Computed values

With r2SCAN+rVV10, we obtain for trigonal Cl1 O1 Pt1 Th2 [P$\bar{3}$m1, #164] a density ρ of 9.91 g/cm³, a cohesive energy E$_c$ of 6.88 eV atom⁻¹ and a density of states at the Fermi level of 0.515 per eV per atom.

Calculations on tetragonal K2 Li1 P1 S4 [P$\bar{4}$2m, #111] with HSE06 yield a calculated E$_g$^dir of 3.89 eV and a density ρ of 1.15 g/cm³.